DFT results

Task: estimate the DFT (r2SCAN) result for CaAg10In2 (Fmmm).
Answer: absorption of a small sphere in water (400 to 700 nm) 23 μm²/μm³ and absorption of a small sphere in water (700 to 1350 nm) 2.3 μm²/μm³

Q: What does DFT (r2SCAN) give for Y3HfRh4 (P4/mmm)?
A: The field gradient Vzz (Hf) is 4.30 ×10²¹ V/m², the field gradient's asymmetry (Hf) is 0.00, the quadrupole coupling size (Hf) is 351 MHz and the highest NQR line (Hf) is 75.1 MHz.

Task: estimate the r²SCAN+U result for Ca2MnGaO5 (Ima2).
Answer: field gradient Vzz (Ca) -1.85 ×10²¹ V/m², field gradient's asymmetry (Ca) 0.95, quadrupole coupling size (Ca) 1.83 MHz, highest NQR line (Ca) 0.354 MHz, field gradient Vzz (Mn) 1.17 ×10²¹ V/m² and field gradient's asymmetry (Mn) 0.09

Task: estimate the DFT (r2SCAN) result for Ba2Ru3B5 (C2).
Answer: bulk modulus 144 GPa